Formula  Symmetry  Method  Remark  Energy of mixing ΔE_mix (reference states: Sb₃Ga₃P₂As₄ and Sb₃Al₃P₂As₄, both in space group Cm) [meV/atom]
Sb3AlGa2P2As4  Cm  HSE06+D3(BJ)  doubtful: it includes the strain energy of another functional's geometry  1.768